DFT results

[PBEsol ΔSCF on r2SCAN+rVV10 geometries] clean (10-10)-oriented GaN surface, surface Ga atom (bonded to 3 N, and to Cl of the adsorbate; 0.1 Å below the adsorbate-free surface's top heavy atom; Ga-N 1.84 to 1.95 Å, Ga-adsorbate Cl 2.34 Å; one of 2 alike) beside intact adsorbed TaCl5, coverage 1.01 per nm² (remark: its lab check passed, but had no case like this; partly dissociated, with a bond stretched by over 18%; its calibration, in a metal, may not carry over): binding energy Eb of the gallium 2p3/2 level with respect to the vacuum level of the surface without adsorbates (calibrated to one measured line) = 1121.73 eV